Formula	Symmetry	Method	DOS at E_F [per eV per atom]
NiMgSi2	P21/m	r2SCAN	0.28